Computed values

Within hybrid DFT (HSE06), substitutional vanadium in Si (charge 0, spin 1/2, about D2d symmetry, nucleus: Si with 3 Si at 2.35 Å and 1 V at 2.45 Å, 2.45 Å from the atom with the most spin, mean of 4 alike) (remark: the ground state is unsure; sensitive to the k-mesh; the isotropic part lacks core polarization) is found to have a smallest-magnitude principal value of the ²⁹Si hyperfine tensor of 84.0 MHz, an intermediate-magnitude principal value of the ²⁹Si hyperfine tensor of 85.5 MHz and a largest-magnitude principal value of the ²⁹Si hyperfine tensor of 123 MHz.
A boron–carbon defect pair (B_{Si}–C_{i}) in 4H-SiC (4H polytype, charge 0, spin 1/2, on the hexagonal site of Si, about Cs symmetry, nucleus: Si with 4 C at 1.86 to 1.89 Å, 2.65 Å from the atom with the most spin, mean of 2 alike) was studied in hybrid DFT (HSE06) (remark: the isotropic part lacks core polarization), where its smallest-magnitude principal value of the ²⁹Si hyperfine tensor equals -68.6 MHz, its intermediate-magnitude principal value of the ²⁹Si hyperfine tensor equals -69.5 MHz and its largest-magnitude principal value of the ²⁹Si hyperfine tensor equals -79.4 MHz.
Within hybrid DFT (HSE06), Al on Si's site in beta-Si3N4 (P63/m) (charge 0, spin 1/2, about Cs symmetry, nucleus: Si with 4 N at 1.69 to 1.76 Å, 3.45 Å from the atom with the most spin, mean of 2 alike) (remark: the isotropic part lacks core polarization) is found to have a smallest-magnitude principal value of the ²⁹Si hyperfine tensor of 3.98 MHz, an intermediate-magnitude principal value of the ²⁹Si hyperfine tensor of 5.12 MHz and a largest-magnitude principal value of the ²⁹Si hyperfine tensor of 5.27 MHz.
A gallium–nitrogen defect pair (Ga_{Si}–N_{O}) in quartz (SiO2) (P3221, trigonal) (charge -1, spin 1/2, about C1 symmetry, nucleus: Si with 3 O at 1.62 to 1.63 Å and 1 N at 1.69 Å, 1.69 Å from the atom with the most spin) was studied in hybrid DFT (HSE06) (remark: the isotropic part lacks core polarization), where its smallest-magnitude principal value of the ²⁹Si hyperfine tensor equals 40.5 MHz, its intermediate-magnitude principal value of the ²⁹Si hyperfine tensor equals 43.3 MHz and its largest-magnitude principal value of the ²⁹Si hyperfine tensor equals 46.2 MHz.